First-principles data

Task: estimate the PBEsol0 result for tripotassium arsenide (space group P6_3/mmc, #194).
Answer: computed band gap 1.4 eV

Q: What does PET-OMat-S (machine-learned potential) give for a sheet of TiPtSTe3 (-1.5% in-plane biaxial strain)?
A: The energy relative to the unstrained cell is 3.464 meV/atom and the mean in-plane stress, positive in tension is -0.987 N/m.